Calculated properties

[r²SCAN+rVV10] platinum iridium telluride (PtIrTe4) (space group #10): platinum 5d density of states at the Fermi energy per eV per platinum atom = 0.088, iridium 5d density of states at the Fermi energy per eV per iridium atom = 0.21, tellurium 5s density of states at the Fermi energy per eV per tellurium atom = 0.009, tellurium 5p density of states at the Fermi energy per eV per tellurium atom = 0.26
[r²SCAN] Ti6Co5Ir intermetallic (space group #71): titanium 3d density of states at the Fermi energy per eV per titanium atom = 0.84, cobalt 3d density of states at the Fermi energy per eV per cobalt atom = 0.21, iridium 5d density of states at the Fermi energy per eV per iridium atom = 0.12